NbAl10 (Fd-3m) / r2SCAN / absorption of a small sphere in water (400 to 700 nm): 9.2 μm²/μm³ / absorption of a small sphere in water (700 to 1350 nm): 2.6 μm²/μm³
Na₅I₄Br (I4/mmm, No. 139) / HSE06 / computed least direct gap: 4.77 eV / computed band gap with spin-orbit coupling: 4.41 eV / computed least direct gap with spin-orbit coupling: 4.41 eV